PBEsol predicts that the (110) facet of ordered In0.5Ga0.5Sb [No. 26] (15.4 Å thick) has an electron affinity of 4.02 eV.

HSE06 gives the (110) facet of InRbPo [No. 63] (8.9 Å thick) an electron affinity of 3.62 eV.

rMS-RPBEl predicts that the (11-20) surface of AgGaTe2 [R3m] (11.1 Å film) has an electron affinity of 4.40 eV.

HSE06 predicts that the (10-11) facet of lithium calcium silver arsenide (Li2CaAg2As2) [No. 166] (11.2 Å thick) has an electron affinity of 3.09 eV.